4H-SiC in P63mc, S on C's site next to interstitial N, 4H polytype, charge -1, Cs symmetry, local vibrational mode: the only one by r2SCAN -> share of the mode's kinetic energy (on the defect's N) 0.54, share of the mode's kinetic energy (on a nearby C, the highest in share of 4 such) 0.09, share of the mode's kinetic energy (on a nearby C, the 2nd highest in share of 4 such) 0.09, share of the mode's kinetic energy (on a nearby C, the 3rd highest in share of 4 such) 0.06, share of the mode's kinetic energy (on a nearby C, the 4th highest in share of 4 such) 0.06, share of the mode's kinetic energy (on a Si 1.75 Å from the defect's N, the higher in share of 2 such) 0.03